Computed values

reaction Ru(cymene)(chd)* + O* → Ru(chd)* + cyclo[C(CH(CH3)2)CH(O)CHC(CH3)CHCH]* on Ru(0001), chd: 1,3-cyclohexadiene, cymene: p-cymene
functional: RPBE//rev-vdW-DF2
remark: only an estimate, as no saddle converged
activation barrier with respect to the separately adsorbed reactants: 1.18 eV

CH3CCHCCH* + O* → CH2CCHCCH* + OH* on Mo(321)
functional: RPBE//rev-vdW-DF2
activation barrier with respect to the separately adsorbed reactants: 1.75 eV

the reaction Rh(EtCp)* + O* → Rh* + cyclo[C(CH2CH3)(O)CHCHCHCH]* on Rh(111)
functional: r²SCAN+rVV10//rev-vdW-DF2
remark: the same calculation in rev-vdW-DF2 missed its lab check; the saddle is only one stage's, and another may be higher; a much lower path may exist; DFT didn't follow the whole path; the slab's lower magnetic state isn't used
activation barrier with respect to the separately adsorbed reactants: 1.92 eV